Simulation summary

isolated neutral N–Si diatomic system, lowest electronic state found, classical scattering, repulsive part of the potential, vs. center-of-mass energy by scalar-relativistic CCSD(T) (remark: not checked against measurements; the basis may hold a barely bound electron too tightly) → momentum-transport cross section for collisions at 3000 eV 0.156 Å²
clean Ru(0001), reaction [C4H9S]* + HfI4 → I* + [C4H9S]HfI3 at a full inhibitor layer of butanethiol (bound by BuSH → C4H9S* + ½ H2; 5.7 per nm²), less one molecule per cell,, 1.57 nm² of surface per supercell by rev-vdW-DF2//r²SCAN+rVV10 (remark: not checked against measurements; the separated products may be too high) → overall energy change of reaction from isolated reactants to isolated products 0.19 eV
bare MgO(100) surface, ligand transfer O* + NbF5 → O-NbF4* + F*, which hands F to a top Mg atom (originally bonded to 5 O), periodic surface cell, 1.41 nm² in area by HSE06-D3(BJ)//r²SCAN+rVV10 (remark: not checked against measurements) → reactant adsorption energy before reaction (negative means binding) -3.31 eV, reaction energy referenced to the separated reactants -0.68 eV
reaction HfCl* → Hf* + Cl* on Si-terminated HfSi(210) (axes b < c < a) by rev-vdW-DF2 → Hf–Cl distance in the transition state, breaking bond 3.28 Å, abs(ν_imag) at the TS, rigid slab 66 1/cm, q_ads(TS), net Bader charge -0.12 e, zero-point energy correction to the forward activation energy -0.01 eV